Computed values

With rev-vdW-DF2, we obtain for the reaction SiH* → H* + Si* on Rh(111) (remark: not checked against measurements) an energy change of the surface reaction, each species adsorbed on its own of -0.16 eV.
With rev-vdW-DF2//r²SCAN+rVV10, we obtain for the reaction Ru(EtCp)2 → C14H17Ru* + H* (by C-H scission; Ru(EtCp)2 = bis(ethylcyclopentadienyl)ruthenium) at a full inhibitor layer of 3-hexyne (bound by hexyne → C6H9* + ½ H2; 3.3 per nm²) on pristine Mo(110) (1.54 nm² surface unit cell) (remark: not checked against measurements; the inhibitors move aside, over an unknown barrier) a reaction energy from the separated reactants to the adsorbed products of 0.45 eV.
Calculations on the reaction MoCl5 → MoCl4* + Cl* at a full inhibitor layer of butylphosphonic acid (bound by BuPO3H2 + OH* → PC4H10O3* + H2O; 3.4 per nm²) on OH-terminated amorphous TiO<sub>2</sub> (4.1 OH nm⁻²) (1.46 nm² surface unit cell) with optB88-vdW//r²SCAN+rVV10 (remark: not checked against measurements; a product has no bond to the surface, and might desorb; a surface atom is drawn up, over an unknown barrier; one patch of a glass that a learned potential made) yield a reaction energy from the separated reactants to the adsorbed products of -1.05 eV.
Calculations on Ni(PF<sub>3</sub>)<sub>4</sub>(ads) → Ni(PF<sub>3</sub>)<sub>3</sub>(ads) + PF<sub>3</sub>(ads) on mixed-terminated (Ni/Si) NiSi(111) with RPBE//rev-vdW-DF2 (remark: this method puts whole depositions too far uphill) yield an energy change of the surface reaction, each species adsorbed on its own of -0.45 eV.
Calculations on the reaction O-H* + O-SiPh(OMe)2* → (O)2SiPh(OMe)* + MeOH (later ligand exchange; following O-H* + SiPh(OMe)3 → O-SiPh(OMe)2* + MeOH; the grafted Si is bonded to one O of the surface) on amorphous SiO2 with 4.1 OH per nm² (1.45 nm² cell) with HSE06-D3(BJ)//r²SCAN+rVV10 (remark: not checked against measurements; may be largely strain; one patch of a glass that a learned potential made) yield an overall reaction energy, products separated of 1.49 eV, a ΔE<sub>r</sub> to the adsorbed product state, prior to desorption of 1.12 eV and an E<sub>des</sub> of the gaseous product of 0.36 eV.
With optB88-vdW//r²SCAN+rVV10, we obtain for the reaction O-H* + RuCp2 → O-Ru(C5H5)* + CpH (RuCp2 = bis(cyclopentadienyl)ruthenium) on OH-terminated amorphous Al<sub>2</sub>O<sub>3</sub> (7.2 OH nm⁻²) (1.11 nm² surface unit cell) (remark: not checked against measurements; one patch of a glass that a learned potential made; the slab has a lower form) a reaction energy from the separated reactants to the adsorbed products of 0.34 eV, a ΔE<sub>rxn</sub> (separated reactants → separated products) of 1.33 eV and a product desorption energy of 0.99 eV.
Calculations on the reaction N-H* + Mo(NMe2)4 → N-Mo(NMe2)3* + HNMe2 (Mo(NMe2)4 = tetrakis(dimethylamido)molybdenum) on amorphous Si3N4 with 4.3 NH2 and 4.3 NH per nm² (1.16 nm² cell) with rev-vdW-DF2//r²SCAN+rVV10 (remark: not checked against measurements; a structure isn't fully relaxed; its edge-sharing tetrahedra may be unusually reactive; one patch of a glass that a learned potential made; the gaseous product is hardly bound there; the slab has a lower form) yield a reaction energy from the separated reactants to the adsorbed products of -0.16 eV.
Calculations on *SiF<sub>2</sub> → *SiF + *F over Ir(111) with r²SCAN+rVV10//rev-vdW-DF2 (remark: not checked against measurements) yield an energy change of the surface reaction, each species adsorbed on its own of 1.17 eV.
Calculations on the reaction RuO4 → RuO3* + O* at a full inhibitor layer of trimethylamine (bound by NMe3 → C3H8N* + ½ H2; 3.2 per nm²), less one molecule per cell, on bare Ru(0001) (1.57 nm² cell) with r²SCAN+rVV10 (remark: not checked against measurements) yield a reaction energy from the separated reactants to the adsorbed products of -5.48 eV.
Calculations on the reaction cyclo[CH(SiH2)CHCHCHCH]* → cyclo[CH(SiH)CHCHCHCH]* + H* on Si-terminated PtSi(011) (axes b < a < c) with rev-vdW-DF2 (remark: not checked against measurements) yield an energy change of the surface reaction, each species adsorbed on its own of -0.21 eV.
With r²SCAN+rVV10, we obtain for the etch step (*Si)SiHF2 → *SiH + SiF2(g) (SiF2 leaving) on Si(111), with one H on each top Si atom (1.15 nm² cell) (remark: not checked against measurements) a reaction energy with the products still adsorbed of 1.56 eV.
Calculations on the reaction O-H* + Ru(EtCp)(NC4H4) → O-Ru(EtCp)* + pyrrole (Ru(EtCp)(NC4H4) = (ethylcyclopentadienyl)(pyrrolyl)ruthenium) on OH-terminated amorphous HfO<sub>2</sub> (6.7 OH nm⁻²) (1.19 nm² surface unit cell) with optB88-vdW//r²SCAN+rVV10 (remark: not checked against measurements; one patch of a glass that a learned potential made) yield a reaction energy from the separated reactants to the adsorbed products of -0.47 eV, a ΔE<sub>rxn</sub> (separated reactants → separated products) of 0.24 eV, a ΔE<sub>r</sub> for non-interacting reactants going to non-interacting products, with the surface annealed of 0.16 eV and a product desorption energy of 0.70 eV.
With rev-vdW-DF2, we obtain for the dissociation of Mo(CO)<sub>2</sub>* into Mo(CO)* and CO* on Mo/N-terminated β-Mo<sub>2</sub>N(001) (remark: this method puts whole depositions too far uphill; the surface itself rearranges) an energy change of the surface reaction, each species adsorbed on its own of 0.90 eV.
Calculations on the reaction SiI* → I* + Si* on Si-terminated NiSi2(111) with rev-vdW-DF2 (remark: not checked against measurements) yield an energy change of the surface reaction, each species adsorbed on its own of -0.41 eV.
Calculations on the elementary step Al(CH<sub>3</sub>)Br* → AlBr* + CH<sub>3</sub>* on Al-terminated γ-phase TiAl(110) with RPBE//rev-vdW-DF2 (remark: this method puts whole depositions too far uphill) yield an energy change of the surface reaction, each species adsorbed on its own of 0.29 eV.
Calculations on the reaction O-H* + TiCl4 → O-TiCl3* + HCl on disordered RuO2 layer on Ru(0001), with 3.8 OH per nm² (a model of ruthenium's native oxide) (1.57 nm² cell) with rev-vdW-DF2//r²SCAN+rVV10 (remark: not checked against measurements; a structure isn't fully relaxed; its electronic state is in doubt; one patch of a glass that a learned potential made; other bonds change too) yield a reaction energy from the separated reactants to the adsorbed products of -0.68 eV and a ΔE<sub>rxn</sub> (separated reactants → separated products) of -0.36 eV.
With optB88-vdW//r²SCAN+rVV10, we obtain for the reaction MoCl5 → MoCl4* + Cl* at a full inhibitor layer of butanethiol (bound by BuSH → C4H9* + S* + ½ H2; 2.7 per nm²), less one molecule per cell, on pristine W(110) (1.48 nm² surface unit cell) (remark: not checked against measurements) a reaction energy from the separated reactants to the adsorbed products of -5.26 eV.
With optB88-vdW//rev-vdW-DF2, we obtain for CH<sub>3</sub>CH(CH<sub>3</sub>)NCHCHNC(CH<sub>2</sub>)CH<sub>3</sub>* → CH<sub>3</sub>CH(CH<sub>3</sub>)NCHCHNC(CH)CH<sub>3</sub>* + H* on Al/Ni-terminated NiAl(110) (remark: not checked against measurements) an energy change of the surface reaction, each species adsorbed on its own of 0.04 eV.
With optB88-vdW//r²SCAN+rVV10, we obtain for the reaction [C8H17S]* + HfCl4 → Cl* + [C8H17S]HfCl3 at a full inhibitor layer of 1-octanethiol (bound by OctSH → C8H17S* + ½ H2; 6.1 per nm²), less one molecule per cell, on bare Cu(111) (1.48 nm² cell) (remark: not checked against measurements; the separated products may be too high) a ΔE<sub>rxn</sub> (separated reactants → separated products) of 1.62 eV.
Calculations on the reaction Ti(CH3CH(CH2)O)(CH3CH(CH3)O)* → Ti(CH3CH(CH3)O)* + CH3CH(CH2)O* on Si/Ti-terminated C54-TiSi2(131) (axes a < b < c) with r²SCAN+rVV10//rev-vdW-DF2 (remark: this method puts whole depositions too far uphill) yield an energy change of the surface reaction, each species adsorbed on its own of 0.93 eV.
Calculations on the reaction SiClN(CH3)2* → N(CH3)2* + SiCl* on Si-terminated NbSi2(10-12) with optB88-vdW//rev-vdW-DF2 (remark: not checked against measurements) yield an energy change of the surface reaction, each species adsorbed on its own of -0.34 eV.